DFT results

At the r2SCAN+rVV10 level, pseudomorphic W on Ir(110) (3 monolayers) shows a work function of 4.37 eV, a shortest distance from the first layer to substrate Ir of 2.65 Å, a Bader charge per atom of the first layer of 0.71 e, a magnitude of the top layer's Hirshfeld spin moment per atom of 0.00 μB and a top layer's d-band centre relative to the Fermi level of 0.08 eV. At the rev-vdW-DF2 level, N(CH3)3 adlayer on Al-terminated Ni2Al3(10-11) (1.21 nm² cell) shows a work function (0.8 per nm²) of 2.99 eV, a mean Bader charge per adsorbate (0.8 per nm²) of -0.15 e, a work function (1.7 per nm²) of 2.41 eV, a mean Bader charge per adsorbate (1.7 per nm²) of -0.18 e, a work function (2.5 per nm²) of 2.00 eV and a mean Bader charge per adsorbate (2.5 per nm²) of -0.19 e.